Calculated properties

Task: estimate the rSCAN result for Ir2RhPt12 (I4/m) (remark: doubtful: it includes the strain energy of another functional's geometry).
Answer: alloy formation enthalpy from the I4/m parent compounds RhPt4 and IrPt4 -1.266 meV per atom